Computed values

Cd2Hg2ZnSe5 in #160 (+1.2% biaxial strain in the (10-10) plane) was studied in LDA, where its calculated band gap equals 0.0 eV.

Within AM05, hcp Ru in P63/mmc (+2% uniaxial strain along [1-100], other dimensions held) is found to have a calculated band gap of 0.0 eV. In experiments on unstrained Ru (hexagonal, P63/mmc), the band gap is 0 eV (a metal, no gap).

Within PBEsol, MnFe2In3 in P4/mmm is found to have a calculated band gap of 0.0 eV.

Within HSE06, CoPdGe2Si2 in #166 is found to have a calculated band gap of 0.0 eV.

Within B3PW91, Al3NP2 in #156 (-3% biaxial strain in the (0001) plane, other dimensions held) is found to have a calculated band gap of 1.2 eV.

Cu2HgSiSe4 in #121 (-4.5% biaxial strain in the (001) plane, other dimensions held) was studied in HSE06, where its calculated band gap equals 1.4 eV.

Within GW (G0W0@HSE06), RbGaO2 in #122 is found to have a calculated band gap of 5.9 eV.

Mg4Sb2O in #139 was studied in r²SCANh, where its calculated band gap equals 1.0 eV.